Compound, Space group, Case, experimental value, Functional, Remark, Result
LaCu2AsP, I4mm, -, -, rev-vdW-DF2, -, cell volume per atom 18 A^3/atom
monoclinic GaBrI2, "Cm, no. 8", cell parameters taken from AlBrI2, -, PET-OMAD-S+D3(BJ) (machine-learned potential), -, lowest zone-center optical phonon frequency (negative if imaginary) 31.81 cm-1
orthorhombic TaMoW6, "Cmmm, no. 65", -, -, DFT-PBEsol, -, calculated band-gap energy 0.0 eV
B11 TiAu, P4/nmm, -, -, PET-OMAD-S (machine-learned potential), without LO-TO splitting, highest phonon wavenumber at q = 0 (without LO–TO splitting) 281 cm-1
triclinic Ti8Al2BiSb, "P-1, no. 2", -, -, DFT-r2SCAN, -, "D(E) averaged from about 0.4 eV below to about 0.4 eV above E_F 0.814 states/eV per atom; highest Γ-point phonon frequency of the simulation cell 316.0 cm-1; energy of mixing ΔE_mix (reference states: Ti4AlSb and Ti4AlBi, both in space group C2/m) 1.586 meV/atom"
K2NiF4-type Rb2MgF4, "I4/mmm, no. 139", +3% [100] uniaxial strain, -, vdW-DF3-opt2, -, "E_strain 3.030 meV/atom; uniaxial stress (+ tensile, − compressive) 1.967 GPa"
tetragonal Ti2WIn, "P4/mmm, no. 123", +3% [110] uniaxial strain, -, MS2, -, D(E) averaged from about 0.2 eV below to about 0.2 eV above E_F 0.611 states/eV per atom; ⟨v_F⟩ 3.498 10⁵ m/s
monoclinic Re2MoS5Te, "Cm, no. 8", -, -, r2SCAN+D3(BJ), -, mean bond length at the Mo site for 6-fold coordination 2.453 Å; mean bond length at the Re site for 6-fold coordination 2.448 Å
orthorhombic Mn2SnSe4, "Cmmm, no. 65", cell parameters taken from Mn2SnS4, -, DFT-HSE06, doubtful, calculated E_g (direct) 1.008 eV
tetragonal Cu2InFeSe4, "I-42m, no. 121", -, -, DFT-HSE06, -, formation energy from the elements -0.5 eV/atom
trigonal ordered Ge0.125Si0.875, "P3m1, no. 156", "biaxial ε_∥ = -1.5%, (10-10) plane", -, DFT (LDA), -, E_strain 6.106 meV/atom; average in-plane stress (tensile positive) -3.210 GPa
monoclinic Cu2CdGeSe3Te, "Cm, no. 8", -0.5% [010] uniaxial strain, -, DFT-r2SCAN, -, "E_strain 0.127 meV/atom; uniaxial stress (+ tensile, − compressive) -0.334 GPa"
rhombohedral NiPt2Te6, "R-3, no. 148", -, -, DFT-PBEsol, -, cell volume per atom 23 A^3/atom
orthorhombic AlInGa4PAs5, "Pmm2, no. 25", -, -, DFT-HSE06, -, mass density 4.894 g cm⁻³; average nearest-neighbor distance 2.443 Å; a 4.045 Å; lattice parameter b 12.12 Å; c-axis lattice parameter 5.716 Å; mean bond length at the In site for 4-fold coordination 2.574 Å
rhombohedral Ga7P3Bi3Sb, "R3m, no. 160", -, -, SevenNet-l3i5 (machine-learned potential), without LO-TO splitting, highest phonon wavenumber at q = 0 (without LO–TO splitting) 333 cm-1
rhombohedral ordered MgSe0.8Te0.2, "R3m, no. 160", -, -, r2SCAN+rVV10, -, formation energy from the elements -1.3 eV/atom
rhombohedral LaNi2Ge, "R-3m, no. 166", -, -, rev-vdW-DF2, -, cell volume per atom 18 A^3/atom
triclinic BaCu2GeS3Se, "P1, no. 1", "biaxial ε_∥ = -1%, (100) plane", -, PET-OMat-S (machine-learned potential), doubtful: this method may have relaxed the cell to another structure than the given one; without LO-TO splitting, highest phonon wavenumber at q = 0 (without LO–TO splitting) 359 cm-1
tetragonal cadmium monosulfide, "P42/mnm, no. 136", -2.4% [110] uniaxial strain, "unstrained CdS (hexagonal, P63mc): density 4.826 g/cm³ (single crystal, 298 K)", DFT-r2SCAN, -, a 7.066 Å; c-axis lattice parameter 4.236 Å; mass density 4.540 g cm⁻³; average nearest-neighbor distance 2.511 Å; min. S–1NN distance 2.506 Å; longest S–neighbour distance in the first coordination sphere 2.580 Å
BaCdAl, I4/mmm, -, -, r2SCAN+SOC, -, cell volume per atom 31 A^3/atom
orthorhombic SrEuIr4Ge4, "Cmmm, no. 65", -, -, LDA+U, -, magnetic moment per atom 0.7 μ_B/atom
Li3SbS4, P-43m, -, -, DFT-HSE06, -, calculated band-gap energy 2.3 eV
trigonal GaPbIO6, "P312, no. 149", "biaxial ε_∥ = +0.5%, (0001) plane", -, SCAN, -, E_strain 0.466 meV/atom; average in-plane stress (tensile positive) 1.396 GPa
trigonal Nb3Ge2Sn, "P3m1, no. 156", -, -, DFT-r2SCAN, -, calculated band-gap energy 0.0 eV
hexagonal RbTaSe2, "P-6m2, no. 187", -, -, DFT-PBEsol, -, m_e* 0.53 m_0
Cu2CoSnSe4, I-42m, -, -, sX-LDA, -, magnetic moment per atom 0.0 μ_B/atom
trigonal Mg2H2O3, "P-3m1, no. 164", -, -, r2SCAN+D3(BJ), without LO-TO splitting, highest phonon wavenumber at q = 0 (without LO–TO splitting) 3888 cm-1
orthorhombic BaSrCaFeO5, "Imm2, no. 44", -, -, DFT-r2SCAN, doubtful; without LO-TO splitting, highest phonon wavenumber at q = 0 (without LO–TO splitting) 558 cm-1
tetragonal Ti3Au2, "I4/mmm, no. 139", -, -, HSE12, -, calculated band-gap energy 0.0 eV
tetragonal cobaltous sulfide, "P4/nmm, no. 129", -, -, DFT (LDA), -, D(E) averaged from about 0.4 eV below to about 0.4 eV above E_F 0.978 states/eV per atom; highest spin moment of any atom 0.000 μ_B
tetragonal Ti2Pd2NiCuZn2, "P-4m2, no. 115", -, -, DFT-PBEsol, without LO-TO splitting, highest phonon wavenumber at q = 0 (without LO–TO splitting) 254 cm-1
La2Ni2GeP, P-6m2, -, -, DFT-HSE06, -, cell volume per atom 20 A^3/atom